Simulation summary

monoclinic ordered FeTe$_{1.5}$S$_{0.5}$ (Pm, no. 6)
functional: SevenNet-l3i5 (machine-learned potential)
modulus of rigidity (Hill average): 35.94 GPa
Hill-averaged Young's modulus: 94.62 GPa
max. Γ phonon freq. (computed cell): 295.8 cm-1
ΔE$_{mix}$ vs. Pnnm FeTe$_{2}$ and Pnnm FeS$_{2}$: 70.91 meV/atom
ν (Hill average): 0.316
aggregate compressional wave velocity V$_{P}$: 4.242 km/s

trigonal Sc$_{2}$Ga$_{3}$AlN$_{6}$ (P3m1, no. 156)
functional: GGA-PBEsol
modulus of rigidity (Hill average): 133.7 GPa
Hill-averaged Young's modulus: 335.2 GPa
C$_{11}$: 453.1 GPa
C$_{12}$: 132.8 GPa

CuAu-ordered GaAs$_{0.5}$P$_{0.5}$
functional: DFT-LDA
modulus of rigidity (Hill average): 50.93 GPa
Hill-averaged Young's modulus: 126.4 GPa
ΔE$_{mix}$ vs. F-43m GaAs and F-43m GaP: 8.666 meV/atom
ν (Hill average): 0.241
aggregate compressional wave velocity V$_{P}$: 5.539 km/s
polycrystalline transverse sound velocity: 3.234 km/s

orthorhombic SnSi$_{3}$GeC$_{5}$ (C222$_{1}$, no. 20)
functional: MACE-MPA-0 (machine-learned potential)
modulus of rigidity (Hill average): 111.3 GPa
Hill-averaged Young's modulus: 276.6 GPa
max. Γ phonon freq. (computed cell): 779.0 cm-1
ΔE$_{mix}$ vs. I-4m2 SnSi$_{4}$C$_{5}$ and I-4m2 SnGe$_{4}$C$_{5}$: 13.36 meV/atom
ν (Hill average): 0.243
hardness (Vickers, empirical estimate): 16.80 GPa

Pd2Se2TeS (P21)
functional: PET-OMAD-S (machine-learned potential)
modulus of rigidity (Hill average): 21.57 GPa
Hill-averaged Young's modulus: 54.66 GPa
max. Γ phonon freq. (computed cell): 357.4 cm-1
ν (Hill average): 0.267
aggregate compressional wave velocity V$_{P}$: 3.247 km/s
polycrystalline transverse sound velocity: 1.831 km/s

cubic KNaNiF$_{6}$ (F-43m, no. 216)
functional: PET-MAD-S 1.6 (machine-learned potential)
modulus of rigidity (Hill average): 12.32 GPa
Hill-averaged Young's modulus: 32.31 GPa
max. Γ phonon freq. (computed cell): 660.0 cm-1
ν (Hill average): 0.311
aggregate compressional wave velocity V$_{P}$: 3.716 km/s
polycrystalline transverse sound velocity: 1.946 km/s

monoclinic Zr$_{2}$GeSi$_{3}$N$_{8}$ (C2/m, no. 12)
functional: MACE-MPA-0 (machine-learned potential)
modulus of rigidity (Hill average): 113.6 GPa
Hill-averaged Young's modulus: 291.3 GPa
max. Γ phonon freq. (computed cell): 814.7 cm-1
ν (Hill average): 0.282
aggregate compressional wave velocity V$_{P}$: 8.647 km/s
polycrystalline transverse sound velocity: 4.761 km/s

tetragonal Ti$_{4}$AlSi$_{3}$ (I4/mmm, no. 139)
functional: MACE-MPA-0 (machine-learned potential)
modulus of rigidity (Hill average): 55.42 GPa
Hill-averaged Young's modulus: 147.9 GPa
C$_{11}$: 234.6 GPa
C$_{12}$: 68.68 GPa
C$_{13}$: 129.7 GPa
C$_{33}$: 221.8 GPa

InAlGa2AsPSb2 (No. 8)
functional: SevenNet-l3i5 (machine-learned potential)
modulus of rigidity (Hill average): 24.69 GPa
Hill-averaged Young's modulus: 63.85 GPa
max. Γ phonon freq. (computed cell): 344.9 cm-1
ΔE$_{mix}$ vs. Cm InGa$_{3}$AsPSb$_{2}$ and Cm InAl$_{3}$AsPSb$_{2}$: -9.262 meV/atom

TaNbN2 (Imm2)
functional: PET-OMAD-S (machine-learned potential)
modulus of rigidity (Hill average): 196.2 GPa
Hill-averaged Young's modulus: 485.4 GPa

chalcopyrite AgAlTe$_{2}$
functional: PET-OMAD-S (machine-learned potential)
modulus of rigidity (Hill average): 16.31 GPa
Hill-averaged Young's modulus: 43.90 GPa
C$_{11}$: 62.76 GPa
C$_{12}$: 40.91 GPa
C$_{13}$: 40.55 GPa
C$_{33}$: 58.17 GPa

trigonal CoPdNi (P-3m1, no. 164)
functional: PET-OMat-S (machine-learned potential)
modulus of rigidity (Hill average): 78.99 GPa
Hill-averaged Young's modulus: 206.9 GPa
C$_{11}$: 310.8 GPa
C$_{12}$: 132.7 GPa
C$_{13}$: 103.8 GPa
C$_{33}$: 326.9 GPa

orthorhombic FeCoPdNi (Pmmm, no. 47)
functional: EAM (force field)
modulus of rigidity (Hill average): 52.63 GPa
Hill-averaged Young's modulus: 141.9 GPa
ν (Hill average): 0.348

orthorhombic Cd$_{3}$ZnTe$_{2}$S$_{2}$ (Cmm2, no. 35)
functional: PET-MAD-S 1.6+D3(BJ) (machine-learned potential)
modulus of rigidity (Hill average): 17.32 GPa
Hill-averaged Young's modulus: 46.76 GPa
max. Γ phonon freq. (computed cell): 266.4 cm-1
ΔE$_{mix}$ vs. P-43m Cd$_{3}$ZnTe$_{4}$ and P-43m Cd$_{3}$ZnS$_{4}$: 42.38 meV/atom
ν (Hill average): 0.349
aggregate compressional wave velocity V$_{P}$: 3.729 km/s

trigonal TaW$_{3}$CN$_{3}$ (P3m1, no. 156)
functional: PET-OMat-S (machine-learned potential)
modulus of rigidity (Hill average): 217.5 GPa
Hill-averaged Young's modulus: 541.6 GPa
C$_{11}$: 636.3 GPa
C$_{12}$: 242.4 GPa
C$_{13}$: 175.9 GPa
C$_{33}$: 725.4 GPa

cubic Ge$_{5}$C$_{3}$ (P-43m, no. 215)
functional: GFN1-xTB (tight binding)
modulus of rigidity (Hill average): 66.51 GPa
Hill-averaged Young's modulus: 168.6 GPa
C$_{11}$: 191.5 GPa
C$_{12}$: 85.15 GPa
C$_{44}$: 77.24 GPa
max. Γ phonon freq. (computed cell): 506.8 cm-1